With BEEF-vdW, we obtain for tetragonal Ti2NbB2 (P4/mbm, no. 127) a calculated VBM–CBM gap of 0.00 eV.